formula  method  remark  single-path hopping rate in the most favourable direction at 25 °C [s⁻¹]  single-path hopping rate in the most favourable direction at 100 °C [s⁻¹]  single-path hopping rate in the most favourable direction at 250 °C [s⁻¹]  single-path hopping rate in the most favourable direction at 400 °C [s⁻¹]
atomic F on a single ZrS$_2$ sheet (1T polytype, isolated adatom)  transition-state theory on r2SCAN+rVV10  this method missed its lab check on barriers; may depend on the cell and k-mesh  2.7  770  480000  1.7e+07